Computed values

According to GFN1-xTB (tight binding), Ti9Nb (space group P-6m2) (+3% uniaxial strain along [0001]) has an energy difference ΔE with respect to the unstrained lattice of 9.402 meV atom⁻¹ and a σ (uniaxial, tension positive) of 5.282 GPa.

At the MACE-MPA-0 (machine-learned potential) level, GeSi3Ti3Zr (space group Pm) (+1.2% biaxial strain in the (001) plane) shows an energy difference ΔE with respect to the unstrained lattice of 3.332 meV atom⁻¹ and a mean in-plane normal stress in the tension-positive convention of 2.795 GPa.

According to PET-MAD-S 1.6 (machine-learned potential), AsK3Li3P (space group R3m) (+1.6% biaxial strain in the (0001) plane) has an energy difference ΔE with respect to the unstrained lattice of 1.611 meV atom⁻¹ and a mean in-plane normal stress in the tension-positive convention of 0.570 GPa.

At the GFN1-xTB (tight binding) level, ordered Si0.5Ge0.2Sn0.3 (space group Cm) (+2% biaxial strain in the (001) plane) shows an energy difference ΔE with respect to the unstrained lattice of 6.142 meV atom⁻¹ and a mean in-plane normal stress in the tension-positive convention of 1.938 GPa.

According to PET-OMat-S+D3(BJ) (machine-learned potential), GaIn2O6Y (space group R3) (+2% uniaxial strain along [1-100]) has an energy difference ΔE with respect to the unstrained lattice of 2.451 meV atom⁻¹ and a σ (uniaxial, tension positive) of 3.209 GPa.

At the PET-OMat-S (machine-learned potential) level, LaLiO7V2 (space group I-4m2) (+3% uniaxial strain along [110]) shows an energy difference ΔE with respect to the unstrained lattice of 6.181 meV atom⁻¹ and a σ (uniaxial, tension positive) of 5.522 GPa.

At the rVV10 level, MoSTe (space group P3m1) (+1% biaxial strain in the (0001) plane) shows an energy difference ΔE with respect to the unstrained lattice of 2.555 meV atom⁻¹ and a mean in-plane normal stress in the tension-positive convention of 1.810 GPa.

At the MEAM (force field) level, Co (space group Fm-3m) (+1% biaxial strain in the (110) plane) shows an energy difference ΔE with respect to the unstrained lattice of 2.399 meV atom⁻¹ and a mean in-plane normal stress in the tension-positive convention of 3.441 GPa.

According to DFT (PBE), Mn2O6TiZr (space group R3) (-0.75% biaxial strain in the (0001) plane) (remark: doubtful: it includes the strain energy of another functional's geometry) has an energy difference ΔE with respect to the unstrained lattice of 10.82 meV atom⁻¹.

According to DFT (PBEsol), Cd2MgS2Se (space group P3m1) (-2.4% biaxial strain in the (11-20) plane) has an energy difference ΔE with respect to the unstrained lattice of 7.780 meV atom⁻¹ and a mean in-plane normal stress in the tension-positive convention of -1.936 GPa.

At the PET-OMat-S (machine-learned potential) level, a 2D sheet of BrClP2Zr2 (-1% biaxial strain in its plane) shows an energy difference ΔE with respect to the unstrained lattice of 0.949 meV atom⁻¹ and a mean in-plane 2D stress (positive = tensile) of -0.695 N/m.

According to PET-MAD-S 1.6 (machine-learned potential), ordered Ga0.5Al1.5O3 (space group R3) (+1.5% biaxial strain in the (11-20) plane) has an energy difference ΔE with respect to the unstrained lattice of 5.598 meV atom⁻¹ and a mean in-plane normal stress in the tension-positive convention of 6.647 GPa.

According to MACE-MPA-0 (machine-learned potential), CdMg2O4Zn (space group P4/mmm) (-0.5% biaxial strain in the (100) plane) has an energy difference ΔE with respect to the unstrained lattice of 0.386 meV atom⁻¹ and a mean in-plane normal stress in the tension-positive convention of -1.133 GPa.

According to PET-OMAD-S (machine-learned potential), As2BaHg2 (space group I4/mmm) (-2.4% uniaxial strain along [110]) has an energy difference ΔE with respect to the unstrained lattice of 1.945 meV atom⁻¹ and a σ (uniaxial, tension positive) of -1.047 GPa.

According to MACE-MPA-0 (machine-learned potential), cubic AlCs3F6 (+2% uniaxial strain along [111]) has an energy difference ΔE with respect to the unstrained lattice of 0.625 meV atom⁻¹ and a σ (uniaxial, tension positive) of 0.449 GPa.

According to DFT (PBEsol), N5Sc4Y (space group R-3m) (-4.5% biaxial strain in the (0001) plane) has an energy difference ΔE with respect to the unstrained lattice of 75.27 meV atom⁻¹ and a mean in-plane normal stress in the tension-positive convention of -23.99 GPa.

According to PW91, ordered Si0.5Ge0.5 (space group Pmna) (+4.5% shear strain between [100] and [010]) has an energy difference ΔE with respect to the unstrained lattice of 5.762 meV atom⁻¹ and a σ_shear of 1.855 GPa.

At the PBE+D3(BJ) level, TaW3Se8 (space group Pmm2) (+3% biaxial strain in the (010) plane, other dimensions held) shows an energy difference ΔE with respect to the unstrained lattice of 24.46 meV atom⁻¹ and a mean in-plane normal stress in the tension-positive convention of 6.126 GPa.

At the r2SCAN meta-GGA level, SrGaGeH (space group P3m1) (-2% biaxial strain in the (10-10) plane) shows an energy difference ΔE with respect to the unstrained lattice of 6.408 meV atom⁻¹ and a mean in-plane normal stress in the tension-positive convention of -2.468 GPa.

At the DFT-LDA level, AsFSr2 (space group P4/mmm) (-3% biaxial strain in the (001) plane, other dimensions held) shows an energy difference ΔE with respect to the unstrained lattice of 24.79 meV atom⁻¹ and a mean in-plane normal stress in the tension-positive convention of -5.776 GPa.

At the r2SCAN meta-GGA level, Al3NPAs (space group P3m1) (+2% biaxial strain in the (0001) plane) shows an energy difference ΔE with respect to the unstrained lattice of 8.582 meV atom⁻¹ and a mean in-plane normal stress in the tension-positive convention of 3.823 GPa.

At the DFT (PBEsol) level, AlAs3In2 (space group Pm) (-1.2% uniaxial strain along [100]) shows an energy difference ΔE with respect to the unstrained lattice of 0.964 meV atom⁻¹ and a σ (uniaxial, tension positive) of -0.962 GPa.

According to DFT (PBE), AlIn2N3 (space group Cmc2_1) (+3% biaxial strain in the (001) plane) has an energy difference ΔE with respect to the unstrained lattice of 20.62 meV atom⁻¹ and a mean in-plane normal stress in the tension-positive convention of 7.714 GPa.

According to PET-OMAD-S (machine-learned potential), As2Ga4NP (space group I-4) (-1% biaxial strain in the (001) plane) has an energy difference ΔE with respect to the unstrained lattice of 1.540 meV atom⁻¹ and a mean in-plane normal stress in the tension-positive convention of -1.349 GPa.